{"compound": "amorphous Si3N4 with 4.3×10¹⁴ cm⁻² NH2 and 4.3×10¹⁴ cm⁻² NH", "system": "reaction N-H* + Ru(tmm)(CO)3 → N-Ru(CO)3(tmm·H)* (Ru(tmm)(CO)3 = tricarbonyl(trimethylenemethane)ruthenium) at a full inhibitor layer of 2,2,6,6-tetramethyl-3,5-heptanedione (enol) (bound by Hthd + NH2* → C11H19O2* + NH3; 1.7 per nm²), less one molecule per cell,, 1.16 nm² cell", "method": "optB88-vdW//r²SCAN+rVV10", "remark": "not checked against measurements; from a constrained structure, not a true saddle; its edge-sharing tetrahedra may be unusually reactive; one patch of a glass that a learned potential made; the reference layer relaxed to a lower form; the slab has a lower form; the true top may be higher", "energy of the transition state with respect to the separated reactants [eV]": 0.13, "activation energy E_a referenced to the adsorbed state [eV]": 1.09, "shift of the transition-state energy by the inhibitor, inhibited less uninhibited surface, each at its best site [eV]": 0.00}
{"compound": "bare tungsten(110)", "system": "reaction Hf(NEtMe)4 → C12H31HfN4* + H* (by C-H scission; Hf(NEtMe)4 = tetrakis(ethylmethylamido)hafnium) at a full inhibitor layer of aniline (bound by aniline → C6H6N* + ½ H2; 2.0 per nm²), less one molecule per cell,, 1.48 nm² cell", "method": "rev-vdW-DF2//r²SCAN+rVV10", "remark": "not checked against measurements; an unconfirmed saddle", "energy of the transition state with respect to the separated reactants [eV]": -1.26, "activation energy E_a referenced to the adsorbed state [eV]": 0.30, "shift of the transition-state energy by the inhibitor, inhibited less uninhibited surface, each at its best site [eV]": 1.57}
{"compound": "Cu2O(100) with a bridging OH density of 5.6 nm⁻², as a model of the native oxide on Cu", "system": "reaction O-H* + Ru(tmm)(CO)3 → O-Ru(CO)3(tmm·H)* (Ru(tmm)(CO)3 = tricarbonyl(trimethylenemethane)ruthenium) at a full inhibitor layer of aniline (bound by aniline + OH* → C6H6N* + H2O; 4.2 per nm²), less one molecule per cell,, 1.43 nm² cell", "method": "r²SCAN+rVV10", "remark": "not checked against measurements; from a constrained structure, not a true saddle", "energy of the transition state with respect to the separated reactants [eV]": 1.13, "activation energy E_a referenced to the adsorbed state [eV]": 1.81, "shift of the transition-state energy by the inhibitor, inhibited less uninhibited surface, each at its best site [eV]": 0.94}
{"compound": "wurtzite CoO(0001) with 5.7 bridging OH per nm² (a model of cobalt's native oxide)", "system": "reaction [C2H3O2]* + Ru(EtCp)2 → EtCp* + [C2H3O2]Ru(EtCp)* (Ru(EtCp)2 = bis(ethylcyclopentadienyl)ruthenium) at a full inhibitor layer of acetic acid (bound by AcOH + OH* → C2H3O2* + H2O; 5.7 per nm²), 1.40 nm² cell", "method": "HSE06-D3(BJ)//r²SCAN+rVV10", "remark": "not checked against measurements; from a constrained structure, not a true saddle", "energy of the transition state with respect to the separated reactants [eV]": 4.53, "activation energy E_a referenced to the adsorbed state [eV]": 5.17}